Simulation summary

Calculations on orthorhombic TaV3O8 (Amm2, No. 38) with LDA yield a magnetic moment per atom of 0.32 μB/atom.

With rev-vdW-DF2, we obtain for hexagonal MoBiF (P-6m2, No. 187) a magnetic moment per atom of 0.35 μB/atom.

With r²SCAN, we obtain for monoclinic V4CdO8 (C2/m, No. 12) a magnetic moment per atom of 0.15 μB/atom.

With GGA-PBEsol, we obtain for tetragonal Mn3ZnF8 (P-42m, No. 111) (-1.2% uniaxial strain parallel to [001]) a magnetic moment per atom of 0.42 μB/atom.

Calculations on orthorhombic MnFe3Ni3Co (Pmm2, No. 25) with revPBE yield a magnetic moment per atom of 1.75 μB/atom.

Calculations on hexagonal WCrTe4 (P-6m2, No. 187) ((0001) biaxial strain, ε∥ = +2.4%, ε⊥ = 0) with rev-vdW-DF2 yield a magnetic moment per atom of 0.34 μB/atom.

With LDA, we obtain for monoclinic MnZnS2 (Cm, No. 8) a magnetic moment per atom of 0.00 μB/atom.

With LDA, we obtain for orthorhombic Cs2MnSe2 (Ibam, No. 72) (cell parameters taken from Cs2MnTe2) a magnetic moment per atom of 1.00 μB/atom.

With GGA-PBEsol, we obtain for monoclinic Cr3Se4 (C2/m, No. 12) a magnetic moment per atom of 1.36 μB/atom.

Calculations on tetragonal LiAg2CrO3 (P4_2/mnm, No. 136) with r²SCAN yield a magnetic moment per atom of 0.00 μB/atom.

With rev-vdW-DF2, we obtain for Cr2OSeCl2 (Pmm2) (on the lattice of Cr2OSeBr2) a magnetic moment per atom of 1.00 μB/atom.

Calculations on cubic La2FeAlO6 (Fm-3m, No. 225) (at 12 GPa) with PBE+U yield a magnetic moment per atom of 0.50 μB/atom.